First-principles data

Within HSE06 on r²SCAN geometries, MgZnO2 (Pmc21) with Nb on 6.25% of the Mg sites (1.3×10²¹ cm⁻³) (ordered alloy, periodic array of neutral dopants, at the undoped r2SCAN lattice, no spin-orbit coupling) (remark: this method missed its lab check) is found to have an a-axis optical mass m*_opt (undoped host, rigid bands, same electron concentration) of 0.480 m_0, a b-axis optical mass m*_opt (undoped host, rigid bands, same electron concentration) of 0.496 m_0 and a rigid-band optical mass m*_opt along c of the undoped crystal at matched electron density of 0.488 m_0.
MgZnO2 (Pmc21) with Hf on 6.25% of the Mg sites (1.3×10²¹ cm⁻³) (ordered alloy, periodic array of neutral dopants, at the undoped r2SCAN lattice, no spin-orbit coupling) was studied in TASK on r²SCAN geometries (remark: the same calculation in HSE06 missed its lab check), where its a-axis optical mass m*_opt (undoped host, rigid bands, same electron concentration) equals 0.585 m_0, its b-axis optical mass m*_opt (undoped host, rigid bands, same electron concentration) equals 0.621 m_0 and its rigid-band optical mass m*_opt along c of the undoped crystal at matched electron density equals 0.593 m_0.
Within r2SCAN meta-GGA, MgZnO₂ (space group 26, Pmc2₁) with an Ga concentration of 6.6×10²⁰ cm⁻³ on Zn sites (3.12% of them) (long-range-ordered alloy, regularly spaced neutral dopants, constrained to the pristine r2SCAN cell, no SO coupling) (remark: the same calculation in HSE06 missed its lab check) is found to have an a-axis optical mass m*_opt (undoped host, rigid bands, same electron concentration) of 0.429 m_0, a b-axis optical mass m*_opt (undoped host, rigid bands, same electron concentration) of 0.448 m_0 and a rigid-band optical mass m*_opt along c of the undoped crystal at matched electron density of 0.439 m_0.